Calculated properties

Within rev-vdW-DF2, the band of the O-H stretch of OH bonded to Hf (the 2nd highest in wavenumber of 3 such; one mode per cell) at the reacting site after the step O-Hf(C5H5)(OH)2* + H2O → O-Hf(OH)3* + CpH (earlier: HfCp(NMe2)3 binds at O-H and loses NMe2 as HNMe2, then H2O replaces the grafted group's NMe2 with OH, releasing HNMe2 (twice)) on α-cristobalite SiO2(101) slab bearing 4.9 single silanols (≡Si-OH) per square nanometer of surface (slab model with a cell area of 1.6 nm²) (remark: the product may have lower forms) is found to have a mean length of the bonds involved in the stretch of 0.968 Å.